Relaxed structures from a DFT study of AlH(CH3) adsorbed on Al/Co-terminated CoAl(110) precovered with 6.6 CH3 per nm²

They can include metastable forms and reference structures, such as a clean host or a free molecule. Learned potentials proposed many of the starting structures, and made any amorphous part.

A slab (Al33C7Co32H22), relaxed in rev-vdW-DF2 with the first 32 atoms held:
94
Lattice="9.8332 0 0 -3.2777 9.2708 0 0 0 22.5" pbc="T T F"
Al 0 0 6
Co 2.458 0 6
Al 4.917 0 6
Co 7.375 0 6
Co -0.819 2.318 6
Al 1.639 2.318 6
Co 4.097 2.318 6
Al 6.555 2.318 6
Al -1.639 4.635 6
Co 0.819 4.635 6
Al 3.278 4.635 6
Co 5.736 4.635 6
Co -2.458 6.953 6
Al 0 6.953 6
Co 2.458 6.953 6
Al 4.917 6.953 6
Co 0.819 1.159 8.007
Al 3.278 1.159 8.007
Co 5.736 1.159 8.007
Al 8.194 1.159 8.007
Al 0 3.477 8.007
Co 2.458 3.477 8.007
Al 4.917 3.477 8.007
Co 7.375 3.477 8.007
Co -0.819 5.794 8.007
Al 1.639 5.794 8.007
Co 4.097 5.794 8.007
Al 6.555 5.794 8.007
Al -1.639 8.112 8.007
Co 0.819 8.112 8.007
Al 3.278 8.112 8.007
Co 5.736 8.112 8.007
Co 7.358 0.026 10.003
Co -0.804 2.314 10.004
Al 1.659 2.308 10.02
Co 4.112 2.312 10.026
Al 6.573 2.337 10.033
Co 0.8 4.638 9.991
Al 3.272 4.637 10.026
Co 5.745 4.633 9.989
Al 8.187 4.628 10
Al -0.005 6.941 10.039
Co 2.46 6.947 10.002
Al 4.904 6.967 10.027
Co 7.359 6.958 9.999
Co -0.794 9.249 9.993
Al -3.269 9.266 10.023
Al 1.636 9.255 10.04
Co 0.876 1.131 11.997
Al 8.257 1.156 12.016
Al 0.075 3.43 12.016
Co 2.453 3.476 11.991
Al 4.895 3.532 12.008
Co -0.899 5.71 11.99
Al 1.62 5.764 12.035
Co 4.079 5.798 12.026
Al 6.475 5.829 12.002
Al -1.627 8.101 12.038
Al 3.299 8.122 12.034
Co 5.733 8.14 12.008
Al 3.272 1.13 12.068
Co 5.731 1.188 12.052
Co 0.817 8.043 12.088
Co 7.449 3.548 12.152
H 5.858 0.601 13.464
H -0.968 5.612 13.702
C 1.648 3.967 13.845
C 8.058 4.76 13.758
C 1.494 0.765 13.927
Al 6.496 2.325 13.925
C 5.15 8.63 13.921
C 4.438 5.5 14.015
C 0.775 7.9 14.134
H 0.717 3.517 14.246
H 8.494 0.401 14.297
H 2.445 1.169 14.327
H 1.653 4.996 14.258
H 7.253 5.247 14.34
H 4.206 8.229 14.335
H -1.848 9.012 14.335
H 0.694 1.347 14.414
H 2.466 3.431 14.351
H 4.425 4.467 14.408
H 5.329 5.988 14.44
H 5.967 8.094 14.431
H -1.266 4.107 14.489
H 3.571 6.006 14.476
H -0.105 7.385 14.549
H 1.659 7.366 14.531
H 0.806 8.91 14.567
C 6.541 2.394 15.883
H 5.867 1.641 16.319
H 7.555 2.196 16.267
H 6.236 3.384 16.257

A slab (Al33C7Co32H22), relaxed in rev-vdW-DF2 with the first 32 atoms held:
94
Lattice="9.8332 0 0 -3.2777 9.2708 0 0 0 22.5" pbc="T T F"
Al 0 0 6
Co 2.458 0 6
Al 4.917 0 6
Co 7.375 0 6
Co -0.819 2.318 6
Al 1.639 2.318 6
Co 4.097 2.318 6
Al 6.555 2.318 6
Al -1.639 4.635 6
Co 0.819 4.635 6
Al 3.278 4.635 6
Co 5.736 4.635 6
Co -2.458 6.953 6
Al 0 6.953 6
Co 2.458 6.953 6
Al 4.917 6.953 6
Co 0.819 1.159 8.007
Al 3.278 1.159 8.007
Co 5.736 1.159 8.007
Al 8.194 1.159 8.007
Al 0 3.477 8.007
Co 2.458 3.477 8.007
Al 4.917 3.477 8.007
Co 7.375 3.477 8.007
Co -0.819 5.794 8.007
Al 1.639 5.794 8.007
Co 4.097 5.794 8.007
Al 6.555 5.794 8.007
Al -1.639 8.112 8.007
Co 0.819 8.112 8.007
Al 3.278 8.112 8.007
Co 5.736 8.112 8.007
Co 7.357 0.014 9.993
Co -0.797 2.31 9.993
Al 1.641 2.317 10.031
Co 4.095 2.318 10.019
Al 6.554 2.314 10.001
Al -1.642 4.644 10.023
Co 0.791 4.648 10.001
Al 3.267 4.638 10.036
Co 5.742 4.633 9.981
Co 2.471 6.946 9.995
Al 4.914 6.953 10.033
Co 7.351 6.963 9.999
Al -3.268 9.268 10.025
Co -0.788 9.255 9.993
Al 1.638 9.259 10.038
Al -0.005 6.947 10.052
Co 7.361 3.416 11.947
Co 0.871 1.135 12.001
Al 8.249 1.133 12.006
Co 2.405 3.479 12.01
Al 4.881 3.535 12.018
Al 1.616 5.788 12.039
Co 4.089 5.8 12.025
Al -1.624 8.111 12.026
Al 3.296 8.13 12.043
Co 5.731 8.119 11.995
Al 3.277 1.147 12.069
Co 5.719 1.19 12.051
Al -0.016 3.474 12.082
Co -0.9 5.765 12.058
Al 6.538 5.763 12.075
Co 0.854 8.08 12.066
H 5.785 0.78 13.527
C 1.533 0.688 13.903
Al 6.602 2.437 13.894
C 1.668 3.856 13.902
C 5.182 8.588 13.917
C 4.421 5.484 14.014
C -1.447 5.868 14.037
C 1.159 7.795 14.072
H 8.545 0.354 14.301
H 2.493 1.068 14.307
H 0.702 3.463 14.284
H 1.741 4.873 14.327
H 4.247 8.191 14.349
H -1.83 8.935 14.31
H 0.745 1.279 14.398
H 2.444 3.253 14.4
H 4.356 4.452 14.402
H 7.394 5.537 14.394
H 5.334 5.922 14.449
H 6.002 8.03 14.399
H -0.738 5.18 14.525
H 3.574 6.03 14.465
H 0.925 6.799 14.475
H -1.282 6.869 14.464
H 2.151 8.074 14.464
H 0.445 8.495 14.537
C 6.604 2.504 15.854
H 5.572 2.52 16.241
H 7.12 3.4 16.233
H 7.101 1.617 16.28

A slab (Al33C7Co32H22), relaxed in rev-vdW-DF2 with the first 32 atoms held:
94
Lattice="9.8332 0 0 -3.2777 9.2708 0 0 0 22.5" pbc="T T F"
Al 0 0 6
Co 2.458 0 6
Al 4.917 0 6
Co 7.375 0 6
Co -0.819 2.318 6
Al 1.639 2.318 6
Co 4.097 2.318 6
Al 6.555 2.318 6
Al -1.639 4.635 6
Co 0.819 4.635 6
Al 3.278 4.635 6
Co 5.736 4.635 6
Co -2.458 6.953 6
Al 0 6.953 6
Co 2.458 6.953 6
Al 4.917 6.953 6
Co 0.819 1.159 8.007
Al 3.278 1.159 8.007
Co 5.736 1.159 8.007
Al 8.194 1.159 8.007
Al 0 3.477 8.007
Co 2.458 3.477 8.007
Al 4.917 3.477 8.007
Co 7.375 3.477 8.007
Co -0.819 5.794 8.007
Al 1.639 5.794 8.007
Co 4.097 5.794 8.007
Al 6.555 5.794 8.007
Al -1.639 8.112 8.007
Co 0.819 8.112 8.007
Al 3.278 8.112 8.007
Co 5.736 8.112 8.007
Co -0.806 2.319 9.963
Al 6.554 2.303 9.978
Al -1.627 4.637 9.994
Co 0.819 4.647 10.016
Co 5.739 4.633 9.985
Al 3.288 4.651 10.014
Al 4.899 6.93 9.99
Co 7.354 6.944 9.986
Al -0.016 6.955 10.028
Co 2.461 6.955 9.996
Al -3.268 9.261 10.004
Co 4.09 9.27 9.997
Co 2.476 0.025 10.054
Al 4.899 0.003 10.052
Al 1.659 2.321 10.08
Co 4.099 2.3 10.074
Co 7.384 3.41 11.89
Co 5.726 7.982 11.924
Co 0.805 1.086 12.008
Al 8.285 1.141 11.977
Co 5.8 1.164 12.037
Al 4.944 3.511 12.004
Co 2.456 3.65 12.017
Co -0.871 5.725 12.016
Al -1.655 8.07 11.998
Co 0.777 8.075 12.013
Al 3.246 8.131 12.013
Al -0.005 3.44 12.051
Al 6.609 5.713 12.053
Co 4.108 5.819 12.097
Al 1.582 5.882 12.052
Al 3.305 1.174 12.542
H 5.872 0.722 13.508
C 3.576 4.364 13.644
C 4.612 7.415 13.625
H 2.608 3.719 13.748
H 5.611 7.995 13.686
C 0.02 1.254 13.915
Al 6.683 2.431 13.851
C -1.746 6.029 13.891
C 1.197 7.337 13.919
H 8.809 0.997 14.214
H 4.321 3.751 14.203
H 7.102 5.644 14.241
H 1.425 6.294 14.244
H 3.903 8.068 14.179
H 3.351 5.2 14.32
H 4.8 6.569 14.298
H -1.693 7.056 14.3
H 0.627 0.499 14.438
H 0.21 2.229 14.399
H -1.019 5.405 14.434
H 0.238 7.552 14.403
H 1.957 7.961 14.411
C 3.18 1.163 14.585
H 2.732 0.214 14.924
H 4.183 1.217 15.037
H 2.564 1.975 15.001
C 6.749 2.539 15.814
H 7.523 3.25 16.142
H 5.786 2.874 16.231
H 6.976 1.559 16.264

A slab (Al32C6Co32H18), relaxed in rev-vdW-DF2 with the first 32 atoms held:
88
Lattice="9.8332 0 0 -3.2777 9.2708 0 0 0 22.5" pbc="T T F"
Al 0 0 6
Co 2.458 0 6
Al 4.917 0 6
Co 7.375 0 6
Co -0.819 2.318 6
Al 1.639 2.318 6
Co 4.097 2.318 6
Al 6.555 2.318 6
Al -1.639 4.635 6
Co 0.819 4.635 6
Al 3.278 4.635 6
Co 5.736 4.635 6
Co -2.458 6.953 6
Al 0 6.953 6
Co 2.458 6.953 6
Al 4.917 6.953 6
Co 0.819 1.159 8.007
Al 3.278 1.159 8.007
Co 5.736 1.159 8.007
Al 8.194 1.159 8.007
Al 0 3.477 8.007
Co 2.458 3.477 8.007
Al 4.917 3.477 8.007
Co 7.375 3.477 8.007
Co -0.819 5.794 8.007
Al 1.639 5.794 8.007
Co 4.097 5.794 8.007
Al 6.555 5.794 8.007
Al -1.639 8.112 8.007
Co 0.819 8.112 8.007
Al 3.278 8.112 8.007
Co 5.736 8.112 8.007
Co 7.371 0.011 9.995
Co -0.799 2.304 10.003
Al 1.65 2.302 10.03
Co 4.087 2.332 9.995
Al 6.566 2.335 10.026
Co 0.809 4.635 9.992
Al 3.275 4.624 10.036
Co 5.734 4.637 9.99
Al 8.19 4.632 10.001
Co 2.472 6.948 9.998
Al 4.909 6.955 10.035
Co 7.359 6.962 10.011
Co -0.797 9.249 9.989
Al 1.648 9.27 10.021
Al 6.556 9.261 10.026
Al 0.004 6.947 10.052
Co 5.74 1.188 11.927
Co 0.834 1.076 11.999
Al 3.289 1.134 12.032
Al 0.087 3.423 12.039
Co 2.454 3.435 12.012
Co 7.463 3.54 12.019
Co -0.854 5.706 11.99
Co 4.078 5.743 12.025
Al 1.619 5.784 12.019
Al 6.505 5.799 12.038
Co 5.725 8.113 11.998
Al 8.184 1.182 12.066
Al 4.953 3.48 12.082
Al -1.592 8.096 12.056
Co 0.903 8.13 12.071
Al 3.325 8.116 12.063
C 7.805 4.914 13.633
H -1.036 5.472 13.803
C 1.326 0.504 13.914
C 1.564 3.749 13.874
C 4.912 8.536 13.865
C 4.338 5.357 14.012
C 1.045 8.238 14.108
H 0.606 3.318 14.24
H 7.934 3.952 14.168
H 7.069 5.481 14.235
H 8.21 0.298 14.264
H 2.253 0.922 14.343
H 1.584 4.77 14.295
H 3.965 8.115 14.264
H -1.997 8.735 14.297
H 0.477 1.017 14.394
H 2.339 3.161 14.391
H 4.438 4.324 14.395
H 5.709 7.977 14.383
H 3.402 5.741 14.452
H 5.156 5.934 14.467
H 1.787 7.524 14.508
H 1.328 9.23 14.497
H 0.08 7.96 14.558
